Simulation summary

According to r2SCAN + spin-orbit coupling, LuSeAt (Pmmn) has a spin-orbit-induced spin splitting in the valence band of 0.00 meV, a coefficient α of the SOC-induced valence-band spin splitting of 0.00 eV Å, a conduction band spin-splitting energy of 0.00 meV and a coefficient α of the linear-in-k spin splitting in the conduction band of 0.00 eV Å.

According to r2SCAN + spin-orbit coupling, francium palladium telluride (Fr2PdTe2) (Immm, No. 71) has a spin-orbit-induced spin splitting in the valence band of 0.00 meV, a coefficient α of the SOC-induced valence-band spin splitting of 0.00 eV Å, a conduction band spin-splitting energy of 0.00 meV and a coefficient α of the linear-in-k spin splitting in the conduction band of 0.00 eV Å.

At the r2SCAN + spin-orbit coupling level, potassium bismuth tin fluoride (KBiSn2F8) (P2/m, No. 10) shows a spin-orbit-induced spin splitting in the valence band of 0.00 meV, a coefficient α of the SOC-induced valence-band spin splitting of 0.00 eV Å, a conduction band spin-splitting energy of 0.00 meV and a coefficient α of the linear-in-k spin splitting in the conduction band of 0.00 eV Å.

According to r2SCAN + spin-orbit coupling, C19H14Cl2N2O (P-1) has a spin-orbit-induced spin splitting in the valence band of 0.00 meV, a coefficient α of the SOC-induced valence-band spin splitting of 0.00 eV Å, a conduction band spin-splitting energy of 0.00 meV and a coefficient α of the linear-in-k spin splitting in the conduction band of 0.00 eV Å.

At the r2SCAN + spin-orbit coupling level, CsLiCeSe3 (P21/m) shows a spin-orbit-induced spin splitting in the valence band of 0.00 meV, a coefficient α of the SOC-induced valence-band spin splitting of 0.00 eV Å, a conduction band spin-splitting energy of 0.00 meV and a coefficient α of the linear-in-k spin splitting in the conduction band of 0.00 eV Å.

According to r2SCAN + spin-orbit coupling, Ba3MgRe2N6 (P-3m1) has a spin-orbit-induced spin splitting in the valence band of 0.00 meV, a coefficient α of the SOC-induced valence-band spin splitting of 0.00 eV Å, a conduction band spin-splitting energy of 0.00 meV and a coefficient α of the linear-in-k spin splitting in the conduction band of 0.00 eV Å.

At the r2SCAN + spin-orbit coupling level, cesium silver copper chloride (Cs2AgCuCl4) (Fddd, No. 70) shows a spin-orbit-induced spin splitting in the valence band of 0.00 meV, a coefficient α of the SOC-induced valence-band spin splitting of 0.00 eV Å, a conduction band spin-splitting energy of 0.00 meV and a coefficient α of the linear-in-k spin splitting in the conduction band of 0.00 eV Å.

At the r2SCAN + spin-orbit coupling level, potassium scandium bromide (KScBr4) (C2/c, No. 15) shows a spin-orbit-induced spin splitting in the valence band of 0.00 meV, a coefficient α of the SOC-induced valence-band spin splitting of 0.00 eV Å, a conduction band spin-splitting energy of 0.00 meV and a coefficient α of the linear-in-k spin splitting in the conduction band of 0.00 eV Å.

According to r2SCAN + spin-orbit coupling, phenyl cyanide (C7H5N) (C2/c, No. 15) has a spin-orbit-induced spin splitting in the valence band of 0.00 meV, a coefficient α of the SOC-induced valence-band spin splitting of 0.00 eV Å, a conduction band spin-splitting energy of 0.00 meV and a coefficient α of the linear-in-k spin splitting in the conduction band of 0.00 eV Å.

At the r2SCAN + spin-orbit coupling level, CsRbGa2As2O7 (Imm2) shows a spin-orbit-induced spin splitting in the valence band of 0.00 meV, a coefficient α of the SOC-induced valence-band spin splitting of 0.06 eV Å and a conduction band spin-splitting energy of 0.00 meV.

According to r2SCAN + spin-orbit coupling, C16H16O7 (Fdd2, No. 43) has a spin-orbit-induced spin splitting in the valence band of 0.00 meV and a conduction band spin-splitting energy of 0.00 meV.

According to r2SCAN + spin-orbit coupling, rubidium lithium vanadium sulfide (RbLi2VS4) (Ama2, No. 40) has a spin-orbit-induced spin splitting in the valence band of 0.00 meV and a conduction band spin-splitting energy of 0.00 meV.